Calculated properties

r2SCAN+U gives SrNi₂As₂O₈ (R3̄, #148) a largest atomic magnetic moment of 1.71 μ_B, a μ_0M of 0.00 T and an energy by which FM order is favored over the best competing order of -4 meV per magnetic atom.

r2SCAN meta-GGA gives Pt₄₈Ta₈Y₈C (I4mm, #107) (non-spin-polarized) a calculated E_gap of 0.00 eV.

r2SCAN meta-GGA predicts that the (0001) face of Pt₂YB (P6₂22, #180) has a surface energy γ of 1.83 J m⁻².

r2SCAN+rVV10 gives In₂CaSe₄ (Cccm, #66) an incompressibility of 37 GPa.

r2SCAN meta-GGA gives Cu₂Co₁₃ (P1̄, #2) a largest atomic magnetic moment of 2.07 μ_B, a μ_0M of 1.75 T, a magnitude of the spin polarization at the Fermi level of 68 % and an energy by which FM order is favored over the best competing order of 76 meV per magnetic atom.

r2SCAN meta-GGA predicts that Cd₃HgTe₄ (I4̄2m, #121) has a theoretical density of 6.16 g/cm³, a decomposition energy ΔE_d (compound minus competing phases) of 3 meV/atom and a crystal binding energy relative to isolated atoms of 2.07 eV/atom.

DFT (PBEsol) gives In₂Mg₃Ge₃ (Pnma, #62) a net magnetization of 0.00 μB per atom.

r2SCAN meta-GGA gives Rh₆La₃Sb₅ (Pmmn, #59) a shear modulus of elasticity of 33 GPa and an elastic modulus of 90 GPa.